Simulation summary

NiF2 (110), reaction Ni* + 2 F* + HBr(g) → Ni vacancy + NiFBr(g) + HF(g) at a top Ni atom (originally bonded to 5 F), 1.20 nm² supercell; ωB97M-V//r2SCAN+rVV10 (remark: r2SCAN+rVV10 missed its lab check on which materials etch); overall reaction energy per atom removed 4.95 eV